Simulation summary

Ra2PdH6 in Cmce / r2SCAN / electron density of states mass 1.1 m_e / effective density of conduction states at 300 K 3.1e+19 per cm³ / distance to the next conduction band 0.00 eV / hole mass 0.95 m_e / hole density of states mass 10 m_e / effective density of valence states at 300 K 8.2e+20 per cm³
monoclinic CaGe(PO4)2 in C2/c, monoclinic / r2SCAN / electron density of states mass 0.72 m_e / effective density of conduction states at 300 K 1.5e+19 per cm³ / distance to the next conduction band 0.22 eV / hole mass 2.1 m_e / hole density of states mass 2.5 m_e / effective density of valence states at 300 K 9.9e+19 per cm³
triclinic K2PtPu3O12 in P1, triclinic / r2SCAN / electron density of states mass 2.9 m_e / effective density of conduction states at 300 K 1.3e+20 per cm³ / distance to the next conduction band of its spin 0.16 eV / distance to the conduction bottom of the other spin 0.20 eV / hole mass 2.3 m_e / hole density of states mass 5.6 m_e
orthorhombic KPrF4 in Pnma, orthorhombic / r2SCAN / electron density of states mass 1.5 m_e / effective density of conduction states at 300 K 4.6e+19 per cm³ / distance to the next conduction band 0.00 eV / hole mass 21 m_e / hole density of states mass 23 m_e / effective density of valence states at 300 K 2.7e+21 per cm³
Li4CoO4 in P-1 / r2SCAN+U / electron density of states mass 17 m_e / effective density of conduction states at 300 K 1.7e+21 per cm³ / distance to the next conduction band of its spin 0.02 eV / hole mass 7.0 m_e / hole density of states mass 8.6 m_e / effective density of valence states at 300 K 6.3e+20 per cm³
orthorhombic BaTi6O11 in Cmc2_1, orthorhombic / r2SCAN+U / electron density of states mass 2.7 m_e / effective density of conduction states at 300 K 1.1e+20 per cm³ / distance to the next conduction band of its spin 0.07 eV / hole mass 9.5 m_e / hole density of states mass 9.3 m_e / effective density of valence states at 300 K 7.1e+20 per cm³
orthorhombic Mn2OF3 in Cmcm, orthorhombic / r2SCAN+U / electron density of states mass 0.71 m_e / effective density of conduction states at 300 K 1.5e+19 per cm³ / distance to the next conduction band of its spin 0.78 eV / distance to the conduction bottom of the other spin 2.59 eV / hole mass 2.2 m_e / hole density of states mass 5.0 m_e
triclinic C6H16N6NiS2 in P-1, triclinic / r2SCAN+rVV10 / electron density of states mass 4.0 m_e / effective density of conduction states at 300 K 2e+20 per cm³ / distance to the next conduction band 1.97 eV / hole mass 10 m_e / hole density of states mass 13 m_e / effective density of valence states at 300 K 1.2e+21 per cm³